| Compound | Space group | System | Functional | Lowest zone-centre optic mode frequency (negative when imaginary) [cm-1] |
|---|---|---|---|---|
| PbSe₂ | Pa3̄, cubic | (111) plane strained biaxially by +1.2% | DFT-LDA | 18.32 |
| ordered Si₀.₅Ge₀.₁₂₅Sn₀.₃₇₅ | Pmm2, orthorhombic | at 2 gigapascals | PET-OMAD-S (machine-learned potential) | 50.23 |